Computed values

LaBiFe$_{2}$O$_{6}$ (R3, rhombohedral) by r2SCAN+U => total magnetic moment per atom 0.00 μB/atom
K$_{2}$NiZn$_{6}$ (P321, trigonal) by r²SCAN => total magnetic moment per atom 0.00 μB/atom
CdGaAlSiAs$_{4}$ (Pc, monoclinic) by r2SCANh => total magnetic moment per atom 0.00 μB/atom
Zn$_{3}$AsS$_{2}$ (Imm2, orthorhombic) by r²SCAN => total magnetic moment per atom 0.00 μB/atom
GePo (P2$_{1}$3, cubic) by r2SCAN+rVV10 => total magnetic moment per atom 0.00 μB/atom
Ba$_{6}$Ga$_{2}$N$_{6}$H$_{3}$F (P$\bar{1}$, triclinic) by SCAN => total magnetic moment per atom 0.00 μB/atom
AlTaO4 (I41/a) by r²SCAN => total magnetic moment per atom 0.00 μB/atom
PbSb2Te4 (R-3m) by HSE06+D3 => total magnetic moment per atom 0.00 μB/atom
Rb$_{6}$CaF$_{8}$ (Fm$\bar{3}$m, cubic) by r²SCAN => total magnetic moment per atom 0.00 μB/atom
Sr$_{3}$Ga$_{2}$As$_{4}$ (C2/c, monoclinic) by r2SCANh => total magnetic moment per atom 0.00 μB/atom
α-Mg$_{2}$SiO$_{4}$ by r²SCAN => total magnetic moment per atom 0.00 μB/atom
TiOBr$_{2}$ (Imm2, orthorhombic) by HSE06+D3 => total magnetic moment per atom 0.00 μB/atom
Na$_{7}$SrMgPd (P4mm, tetragonal) by r²SCAN => total magnetic moment per atom 0.00 μB/atom
Sr$_{4}$TiTa$_{3}$O$_{12}$ (P4/mcc, tetragonal) by r²SCAN => total magnetic moment per atom 0.00 μB/atom
CaThTa$_{2}$O$_{8}$ (C2, monoclinic) by r²SCAN => total magnetic moment per atom 0.00 μB/atom
ZnSc9N10 (R3m) by r²SCAN (remark: the magnetic order is undecided) => total magnetic moment per atom 0.03 μB/atom
CaYP$_{2}$ (R$\bar{3}$m, rhombohedral) by r²SCAN => total magnetic moment per atom 0.00 μB/atom
Cs$_{2}$SiO$_{2}$F$_{2}$ (Pnma, orthorhombic) by r²SCAN => total magnetic moment per atom 0.00 μB/atom
LiZrIrSn (F$\bar{4}$3m, cubic) by r2SCAN+rVV10 => total magnetic moment per atom 0.00 μB/atom
Pb9Mn3O16 (P-4n2) by r2SCAN+U => total magnetic moment per atom 0.00 μB/atom
RbKMgCl$_{4}$ (Pnma, orthorhombic) by r²SCAN => total magnetic moment per atom 0.00 μB/atom
HgTe$_{2}$ (P$\bar{4}$2$_{1}$m, tetragonal) by r2SCAN+rVV10 => total magnetic moment per atom 0.00 μB/atom
Ba$_{3}$Si$_{4}$P$_{6}$ (P2$_{1}$/m, monoclinic) by r²SCAN => total magnetic moment per atom 0.00 μB/atom
Zn$_{2}$SiS$_{4}$ (I$\bar{4}$, tetragonal) by r2SCAN+rVV10 => total magnetic moment per atom 0.00 μB/atom